Calculated properties

compound	symmetry	system	theory	remark	result
surface-fluorinated rutile-type SnO2(110) with an areal F density of 9.3 nm⁻²	-	reaction Sn* + F* + Al(CH3)3(g) → Sn(CH3)* + AlF(CH3)2(g) at a top Sn atom (originally bonded to 5 O and 1 F), surface area of 1.29 nm² per cell	RPBE//r2SCAN+rVV10	not checked against measurements; a state may be metastable; sensitive to the slab's thickness	reaction energy of the ligand's uptake -1.45 eV
Cu	Fm-3m	O trapped at a vacancy, O next to 4 Cu	r2SCAN	rough, from a coarse k-mesh	relaxation volume 1.4 Å³
clean Ru(0001) surface	-	C atom (bonded to 2 H and 2 C; one of 2 alike) of intact adsorbed butanal, adsorption density 0.99 nm⁻²	r2SCAN ΔSCF on r2SCAN+rVV10 geometries	not checked against measurements	core-level C 1s binding-energy shift (relative to C bonded to 2 H and 2 C in gaseous butanal, 1.50 and 1.52 Å from its heavy neighbours, after adding the adsorbate-free surface's work function) -1.40 eV; initial-state part of the C 1s shift (relative to C bonded to 2 H and 2 C in gaseous butanal, 1.50 and 1.52 Å from its heavy neighbours, after adding the adsorbate-free surface's work function) 0.94 eV; final-state (screening) part of the C 1s shift (relative to C bonded to 2 H and 2 C in gaseous butanal, 1.50 and 1.52 Å from its heavy neighbours, after adding the adsorbate-free surface's work function) -2.34 eV
Pca2_1 HfO2 (111) slab in vacuum (5 cation layers)	-	polar axis c, with 1 × (O²⁻ added on the positive face and O²⁻ taken off on the negative face) per 45 Å² cell	one-shot HSE06 on r2SCAN+rVV10 orbitals and geometries	not checked against measurements; the k-mesh can miss a band edge	ionisation energy (polarization's positive face) 7.13 eV; ionisation energy (polarization's negative face) 6.28 eV; electron affinity (polarization's positive face) 2.41 eV; electron affinity (polarization's negative face) 1.56 eV; computed band gap (counting any surface states) 4.72 eV
hydroxylated α-Al2O3(0001) (15.3 bridging OH/nm²)	-	surface O atom (bonded to H and Al, and to Ta of the adsorbate; donating an H bond to O; 0.8 Å above the adsorbate-free surface's top heavy atom) beside intact adsorbed TaCl5, adsorption density 0.73 nm⁻²	r2SCAN ΔSCF on r2SCAN+rVV10 geometries	its lab check passed, but had no case like this; a bond of the surface opens	core-level O 1s binding energy (from the vacuum level of the adsorbate-free surface, calibrated to one measured line) 535.85 eV; core-level O 1s binding-energy shift (relative to the substrate's own line) 1.61 eV; initial-state part of the O 1s shift (relative to the substrate's own line) 1.96 eV; final-state (screening) part of the O 1s shift (relative to the substrate's own line) -0.35 eV
an extra Mo atom in hydrogenated amorphous silicon nitride (SiN:H) with 20% H	-	charge +4, mean over cells' lowest sites	r2SCAN	this method missed its lab check; the glass is a bond-switching model; charge or spin leaves the guest in some cells	distance from Mo to its nearest atom 1.87 Å
CH3N* → CH3* + N* step on the Al-terminated γ-TiAl(110) slab	-	-	harmonic transition-state theory on r2SCAN+rVV10//rev-vdW-DF2	the same calculation in rev-vdW-DF2 missed its lab check on barriers; the slab's lower magnetic state isn't used	log10 of the forward rate constant in s⁻¹ (200 °C) 1.1; log10 of the forward rate constant in s⁻¹ (300 °C) 3.2; log10 of the forward rate constant in s⁻¹ (400 °C) 4.7
ruthenium aluminide	Pm-3m	W_Ru at the unstable stacking fault (USF) of the [001](110) slip system	r2SCAN	not checked against measurements; this method probably overstates the magnetism; the straight path's top, though a path that relaxes sideways is lower	segregation energy (on the site nearest the fault plane, negative if bound) 0.071 eV; segregation energy (on the lowest site near the fault, negative if bound) -0.036 eV
a free-standing (100) film of 8 cation layers cut from rock salt (Fm-3m) AlN	-	bare	one-shot HSE06 on r2SCAN+rVV10 orbitals and geometries	not checked against measurements; the k-mesh can miss a band edge	electron affinity (from the bulk band edge, mean of both faces) -0.59 eV
reaction SiF3(NiPr2)(g) + e⁻ → SiF2(NiPr2)⁺(g) + F(g) + 2e⁻	-	-	PBE0-D3(BJ)//ωB97X-D3(BJ)	not checked against measurements	thermochemical threshold energy at 0 K 13.45 eV
wurtzite GaN	P63mc	As on N's site next to As on N's site, charge 0, atom: As with 4 Ga at 2.24 to 2.27 Å, part of the defect	HSE06 ΔSCF on r2SCAN geometries	such values missed their lab check	core-level As 3d binding-energy shift (relative to As on Ga's site at charge +2) -5.17 eV
an extra In atom in amorphous SiO2 of ordinary density, built by bond switching	-	charge +1, mean over cells	PBEsol on r2SCAN geometries	not checked against measurements; the glass is a bond-switching model	barrier to migrate 10 Å from its lowest site 0.87 eV